{"compound": "ThP2", "space_group": "I4mm", "system": "temperature: 300", "method": "Boltzmann equation in PET-MAD, on a structure that the potential relaxed and DFT didn't", "off-diagonal share of the lattice thermal conductivity at 300 K in an MLIP-based BTE calculation [%]": 1, "four-phonon scattering rate normalized to the total rate for heat-carrying phonons at 300 K (BTE with MLP force constants) [%]": 5, "MLIP-BTE mean free path Λ50 at 50% thermal conductivity accumulation at 300 K [nm]": 96.2}
{"compound": "ScNi2Zn", "space_group": "Fm-3m", "method": "phonons alone in PBEsol, at 300 K", "300 K mean free path of conduction electrons [nm]": 5.1}
{"compound": "Li2MgBiH", "space_group": "Immm", "method": "optB86b-vdW", "E_form [eV/atom]": -0.32}
{"compound": "NaLuRhH6", "space_group": "F-43m", "method": "DFT (r2SCAN)", "calculated density [g/cm³]": 6.24, "energy relative to the most stable decomposition products [meV/atom]": 22, "crystal binding energy relative to isolated atoms [eV/atom]": 3.25, "electronic density of states at the Fermi level N(EF) [per eV per atom]": 0.15}
{"compound": "LiLaSn2", "space_group": "Cmcm", "method": "r2SCAN+rVV10", "E_form [eV/atom]": -0.74}
{"compound": "TiSCl", "space_group": "Pmmn", "method": "rev-vdW-DF2", "magnetic moment per atom [μB per atom]": 0.00}
{"compound": "KAcS2", "space_group": "R-3m", "method": "the Bethe-Salpeter equation (on r2SCAN's bands)", "S1 exciton binding energy (BSE) [eV]": 0.502, "energy of the first bright exciton relative to the lowest singlet exciton [meV]": 70, "offset above S1 of the lowest singlet exciton that is not optically dark [meV]": 2, "total oscillator strength of the lowest bright exciton [per nm³]": 3.80, "lowest bright exciton oscillator strength for optimally polarised light [per nm³]": 5.7, "singlet–triplet energy gap ΔEST [meV]": 135.2}
{"compound": "α-sodium hexafluoroarsenate", "system": "gap: HSE06, wavelength: 589, thickness: 500", "method": "r2SCAN with independent particles and HSE06's gap, at long wavelengths", "index of refraction n(λ → ∞) at the independent-particle level": 1.37, "long-wavelength birefringence in the independent-particle approximation": 0.000}